Simulation summary

- In6AlN3As4 (No. 160): rMS-RPBEl density of electronic states g(E) within roughly 0.4 eV on either side of the Fermi level 0.328 states/eV per atom
- MoCoPt6 (No. 123): LDA (VWN) (remark: not the ground state) density of electronic states g(E) within roughly 0.4 eV on either side of the Fermi level 1.261 states/eV per atom, largest local magnetic moment (spin contribution) 1.878 μB